* orthorhombic Ti<sub>2</sub>Ru<sub>3</sub>Ge (space group Cmmm, orthorhombic): r²SCAN unscreened Drude plasma energy 1.88 eV, minimum Drude plasma frequency over polarization directions 1.37 eV, energy of the lowest plasmon mode 12.35 eV, solar absorptance α<sub>s</sub> (opaque) 45 %, visible light transmittance of a 10 nm film 12 %, width of the hyperbolic frequency range 0.00 eV
* hexagonal LaPt<sub>3</sub>AuB (space group P6/mmm, hexagonal): r²SCAN unscreened Drude plasma energy 4.47 eV, minimum Drude plasma frequency over polarization directions 3.94 eV, energy of the lowest plasmon mode 12.49 eV, −ε′/ε″ (633 nm) 0.15, solar absorptance α<sub>s</sub> (opaque) 41 %, visible light transmittance of a 10 nm film 29 %